gaseous Fe(CO)3(thf), name: tricarbonyl(tetrahydrofuran)iron by ωB97M-V//ωB97X-D3(BJ) → Fe 3d weight in the hole orbital created by vertical ionization 57 %, C 2p weight in the hole orbital created by vertical ionization 21 %, O 2p weight in the hole orbital created by vertical ionization 17 %, hole-orbital RMS radius (vertical ionisation) 1.6 Å